Crystal, Symmetry, Case, Method, out-of-plane strain ε⊥ for the (0001) orientation [%]
ordered W0.75Mo0.25Se2, "P-6m2, hexagonal", -3% biaxial strain in the (0001) plane, PBE+D3(BJ), 1.226
InGaN2, P3m1, +1% biaxial strain in the (0001) plane, PBE, -0.558
4H-ZnS, P63mc, +0.8% biaxial strain in the (0001) plane, PBEsol, -0.518
Mg2Ag3In3, "P-6m2, hexagonal", -1.2% biaxial strain in the (0001) plane, PBE, 1.226
Li7TaO6, "R3, rhombohedral", +1.5% biaxial strain in the (0001) plane, PBE, -1.024
MgZnSn2O6, "R3, rhombohedral", -1% biaxial strain in the (0001) plane, PBEsol, 0.858
CrNiSb, "P-62m, hexagonal", +0.5% biaxial strain in the (0001) plane, PBEsol, -0.624
α-NaAlO2, -, -2.4% biaxial strain in the (0001) plane, PBE, 0.728